Task: estimate the r2SCAN molecular dynamics result for the recoil ejection of F from the surface of fluorinated rutile GeO2(110), with 5.6 terminal F and 5.6 bridging F per nm² (kick along the outward normal to the F atom, which has 1 F-Ge bond to the surface and is outermost, 1.07 nm² cell at 0 K) (remark: not checked against measurements).
Answer: threshold recoil energy 5.27 eV and ratio of the threshold recoil energy to the frozen-atom removal energy 1.07

Q: What does hybrid DFT (HSE06) give for a Nb_As center in As2Se3 (C2/m) (4i lattice site bonded to 6 Se, mean bond length 2.68 Å, formation energies referenced to the elements in their standard phases) (remark: a hybrid suits this metal reservoir poorly; not checked against measurements)?
A: The formation energy with Fermi level at valence band top (charge -2) is -0.09 eV.

Task: estimate the TASK on r2SCAN geometries result for P-4m2 GaAlAs2 doped with 1.4×10²¹ cm⁻³ Si (6.25% of the As sites) (ordered alloy, neutral dopants in a periodic supercell, undoped r2SCAN lattice parameters, without SOC) (remark: the same calculation in HSE06 missed its lab check).
Answer: optical effective mass (undoped host with as many holes in rigid bands) 0.503 m_e and unscreened plasma energy (undoped host with as many holes in rigid bands) 1.94 eV

Q: What does DFT (r2SCAN) give for a Zn atom (bonded to 4 O; 3.03 Å from the defect) at interstitial H (charge -1; as H on metal; nearest metals In at 1.8 Å, In at 1.9 Å, Zn at 3.0 Å, In at 3.2 Å and Ga at 3.2 Å) in amorphous In-Ga-Zn-O (In:Ga:Zn = 3:2:1) (remark: such values missed their lab check; a learned potential made the glass; usually not the lowest form at this charge; includes a lasting rearrangement of the glass)?
A: The quadrupole coupling C_Q of ⁶⁷Zn is 6.3 MHz and the field-gradient asymmetry η is 0.38.

Q: What does hybrid DFT (HSE06) give for barium-doped Hf0.25Zr0.75O2 in the polar Pca2_1 phase, Ba on 3.12% of cation sites with compensating V_O on 1.56% of O sites (zero pressure, one Zr24Hf7BaO63 SQS) (remark: not checked against measurements)?
A: The lattice constant a is 5.284 Å, the lattice constant b is 5.056 Å and the lattice constant c is 5.106 Å.

Q: What does RPA@PBEsol//r2SCAN+rVV10 give for the reaction 1/2 Br2(g) → Br(surface) on initially bare InP(110), after adsorbing 8.2 Br per nm² (1.47 nm² cell) (remark: r2SCAN+rVV10 missed its lab check on metals; a rebuilt layer, which a real surface needn't reach)?
A: The mean reaction energy (from zero up to this coverage) is -1.37 eV.

Task: estimate the r2SCAN ΔSCF on r2SCAN+rVV10 geometries result for an O atom (in C13H17O4Zr; bonded to C and O; accepting an H bond from O; one of 2 alike) of the adsorbed product of the step O-Zr(MeCp)2(OMe)* + O3 → O-Zr(MeCp)(OMe)(MeCpO3)* (earlier: Zr(MeCp)2Me(OMe) binds at O-H and loses Me as CH4) on (101)-oriented α-cristobalite SiO2 with a single-silanol surface concentration of 4.9 × 10¹⁴ cm⁻² (coverage = 0.61/nm2) (remark: its lab check passed, but had no case like this; the product may have lower forms; less sure, as electrons probably drifted into a level that the hole pulls down).
Answer: core-level O 1s binding energy (from the vacuum level of the adsorbate-free surface, calibrated to one measured line) 539.30 eV, core-level O 1s binding-energy shift (relative to the substrate's own line) 1.33 eV and final-state (screening) part of the O 1s shift (relative to the substrate's own line) -0.91 eV

Q: What does rev-vdW-DF2//r2SCAN+rVV10 give for the etch step (*Si)(*SiH)2Si(OH) + H2O(g) + NH3(g) → (*SiH)2Si(OH)2 + *SiH + NH3(g) (H2O breaking the Si-Si back bond, with NH3 as the proton's relay) on H/Si(110) at a coverage of one H on every top-layer Si atom (supercell cross-section 1.25 nm²) (remark: r2SCAN+rVV10 missed its lab check on barriers; a higher saddle may lie on the way; the saddle covers only a later part of the step; the saddle covers only part of the step)?
A: The reverse barrier (from the adsorbed products) is 1.28 eV.

Q: What does rev-vdW-DF2 give for CH3OH coadsorbed with EtCp on Rh(111) (EtCp preadsorbed at 1.9 nm⁻²) (cell cross-section 1.57 nm^2)?
A: The net Bader charge on the adsorbate is -0.08 e, the work function change on adsorption is 0.12 eV and the highest harmonic wavenumber of the adsorbate is 3217 cm-1.

Task: estimate the DFT (r2SCAN) result for a Ga atom (with a share of the trapped electrons; neighbours O at 1.90, 1.98 and 2.07 Å; nearest metal Zn at 2.58 Å; 1.57 Å from the defect) at an O vacancy holding one H (charge -1; as H on metal; the missing O was bonded to 1 In, 1 Ga and 1 Zn; nearest metals Ga at 1.6 Å, Zn at 1.7 Å, In at 2.5 Å, Zn at 3.2 Å and Ga at 3.2 Å) in amorphous In-Ga-Zn oxide (In:Ga:Zn = 1:2:1) (remark: a learned potential made the glass; metals trap two of the electrons, and in HSE06 such forms are almost never as stable as charge +1).
Answer: gain of s electrons in the atom's sphere (relative to the same atom without the defect) 0.16

Task: estimate the DFT (r2SCAN) result for a Zn atom (bonded to 4 O at 1.92 to 2.11 Å) in amorphous In-Ga-Zn-O (In:Ga:Zn = 2:3:1) (non-defective cell, melt-quench realization 8) (remark: such values missed their lab check; a learned potential made the glass).
Answer: quadrupole coupling C_Q of ⁶⁷Zn -23.3 MHz and field-gradient asymmetry η 0.73

Q: What does r2SCAN on HSE06 geometries give for B_Ga-Mn_Ga in wurtzite GaN (charge +1, spin 3/2, about C1 symmetry, nucleus: Ga with 4 N at 1.93 to 2.00 Å, 3.25 Å from the atom with the most spin) (remark: the isotropic part lacks core polarization; in a test radical the isotropic part was over 25% off the all-electron value)?
A: The isotropic ⁶⁹Ga hyperfine coupling a is 29.1 MHz and the axial ⁶⁹Ga hyperfine coupling b (A∥ = a + 2b) is 1.72 MHz.

Q: What does B3LYP-D4/C-PCM give for the second transition state in the aqueous cleavage of the In-N bond of In(OH)F(H2O)-NHIn(OH)2(H2O) (a cluster model of InN) by H3PO4 (3 further explicit waters, etchant at 1 mol/L, a path on which the metal first binds the new group; at this point: In-N breaks and H transfer)?
A: The In-N distance (bond to the leaving group) is 2.928 Å and the magnitude of the imaginary frequency is 177 cm-1.

Q: What does r2SCAN+rVV10 give for the reaction Sn-O + HCl → Sn-Cl + H-O of one molecule with one Sn-O bond in SnO2 in non-crystalline form (once reacted, at one 1.97-Å bond, selected as giving a low product energy, whose attacked Sn carries 5 O and whose leaving O carries 2 Sn set at 142° to the bond) (remark: a learned potential made the glass; other bonds change too; the molecule falls apart with no barrier; the attacked bond doesn't fully break)?
A: The distance from the attacked Sn to the leaving O is 2.13 Å, the distance from the attacked Sn to the molecule's Cl is 2.46 Å, the distance from the molecule's Cl to the transferred H is 3.22 Å and the distance from the leaving O to the transferred H is 1.02 Å.

Q: What does hybrid DFT (HSE06) give for an Ir_Ti center in rutile (TiO2) (charge +2, spin 3/2, about D2h symmetry, nucleus: O with 3 Ti at 1.95 to 1.97 Å, 3.54 Å from the atom with the most spin, mean of 4 alike)?
A: The principal ¹⁷O hyperfine value (smallest in size) is 0.00 MHz, the principal ¹⁷O hyperfine value (middle in size) is -0.83 MHz, the principal ¹⁷O hyperfine value (largest in size) is -1.43 MHz and the core-polarization part of the isotropic ¹⁷O hyperfine coupling is 0.51 MHz.

Q: What does r2SCAN on HSE06 geometries give for Mg_Al-N_O in theta-Al2O3 (charge +1, spin 1/2, on the O site with 3 Al at a mean 1.83 Å and the Al site with 6 O at a mean 1.93 Å, about C1 symmetry, nucleus: O with 3 Al at 1.78 to 2.02 Å and 1 Mg at 2.02 Å, 3.08 Å from the atom with the most spin) (remark: in a test radical the isotropic part was over 25% off the all-electron value)?
A: The isotropic ¹⁷O hyperfine coupling a is -3.50 MHz and the axial ¹⁷O hyperfine coupling b (A∥ = a + 2b) is -2.31 MHz.

Task: estimate the harmonic transition-state theory on RPBE//rev-vdW-DF2 result for the reaction NO* → N* + O* on Si/Ti-terminated C54-TiSi2(131) (axes a < b < c).
Answer: log10 of the forward rate constant in s⁻¹ (200 °C) 9.4, log10 of the forward rate constant in s⁻¹ (300 °C) 10.0, log10 of the forward rate constant in s⁻¹ (400 °C) 10.5 and log10 of the backward rate constant in s⁻¹ (300 °C, per site at unit coverages) -16.5

Q: What does HSE06-D3(BJ) on r2SCAN+rVV10 geometries give for a vertical stack of monolayer ZrS2 (top) and polar monolayer CuInP2Se6 (bottom) (commensurate √3×√3 on 1×1 cells, rotated by 30°, strain applied to the polar layer, as its dipole turns from pointing away from ZrS2 to pointing at it) (remark: not checked against measurements)?
A: The change in the electrostatic potential step (vacuum above minus below) is 0.707 V.

Q: What does HISS give for O interstitial in amorphous In-Ga-O (In:Ga = 1:1) (where, in charge state 0, a peroxide bond joins an O lying 2.00 Å from Ga and 2.16 Å from In to an O lying 2.22, 2.34 and 2.53 Å from three In atoms) (remark: a learned potential made the glass; not checked against measurements, and a related check on crystals missed; a single hole may be bound too weakly; one site in one model; includes a lasting rearrangement of the glass)?
A: The effective correlation energy U is -1.40 eV.

Task: estimate the ωB97M-V//ωB97X-D3(BJ) result for the gas-phase oxidative addition Rh(C2H4)(acac) + CH4 → RhH(C2H4)(acac)(CH3) (acac: acetylacetonate).
Answer: Eckart tunneling factor at the highest transition state (100 °C) 1, Eckart tunneling factor at the highest transition state (200 °C) 1, Eckart tunneling factor at the highest transition state (300 °C) 1 and Eckart tunneling factor at the highest transition state (400 °C) 1

Task: estimate the r2SCAN on HSE06 geometries result for F on O's site next to Si on Hf's site in HfSiO4 (I41/amd) (charge +2, spin 1/2, about C1 symmetry, nucleus: O with 2 Si at 1.71 to 1.77 Å and 1 Hf at 2.56 Å, 2.64 Å from the atom with the most spin).
Answer: quadrupole coupling eQVzz/h of ¹⁷O -6.45 MHz and net spin on the atom (in its Voronoi cell) 0.028 electrons

Task: estimate the PBEsol (partly with r2SCAN force constants) + T-matrix and Boltzmann transport result for a Fe_i center in rock-salt MgO (q = +3, S = 5/2, without phonon–carrier scattering, n_def = 1×10²⁰ cm⁻³) (remark: the same calculation in r2SCAN missed its lab check on dopants that give free carriers; the defect's scattering is probably a little low; leaves out scattering by the defect's spin or reorientation).
Answer: lattice thermal conductivity at 300 K (free paths limited by boundaries to 20 nm) 13.2 W/(m K), lattice thermal conductivity at 300 K (free paths limited by boundaries to 100 nm) 18.3 W/(m K) and lattice thermal conductivity at 300 K (free paths limited by boundaries to 1000 nm) 22.7 W/(m K)

Q: What does r2SCAN molecular dynamics give for the recoil ejection of N from the surface of freestanding 1L h-BN (velocity given to the outermost N atom at 50° from the outward normal, random unshadowed azimuth, N-B bonds to the surface: 3, 4.06 nm² cell, T = 0 K) (remark: not checked against measurements)?
A: The outward kinetic energy left to the N once it has escaped (estimated after a recoil of 21.58 eV) is 1.02 eV, the outward kinetic energy left to the N once it has escaped (estimated after a recoil of 22.62 eV) is 2.50 eV and the outward kinetic energy left to the N once it has escaped (estimated after a recoil of 29.2 eV) is 8.95 eV.

Q: What does hybrid DFT (HSE06) give for interstitial H near the interface of SiO2 on Si(001) (0.4 Å into the amorphous SiO2 from interface 1, bonded to 1 O at charge +1, bonded to 1 Si at charge -1) (remark: one site in one model; a metastable level; its rebonding leaves an atom further out short of a bond; this method missed its lab check; includes rebonding)?
A: The vertical level above valence band of Si (charge 0 to -1) is 1.37 eV, the relaxation energy after the vertical transition (charge 0 to -1) is 0.66 eV and the mass-weighted displacement ΔQ between the charge states (0/-1) is 6.6 amu^½ Å.